DFT results

We ran r²SCAN+rVV10//rev-vdW-DF2 on the reaction HF* → F* + H* on Ru(0001) precovered with 3.9 CO per nm² (1.02 nm² cell) (remark: the same calculation in rev-vdW-DF2 missed its lab check on clean surfaces' barriers) and found that its ETS − EIS, with the adsorbed reactant as initial state is 0.55 eV and its activation barrier for the back reaction starting from separately adsorbed products is 1.26 eV. When CH3CH2CH2(ads) → CH3CH2CH(ads) + H(ads) on Si-terminated TaSi2(10-12) is calculated with RPBE//rev-vdW-DF2, the ETS − EIS, with the adsorbed reactant as initial state is 0.85 eV.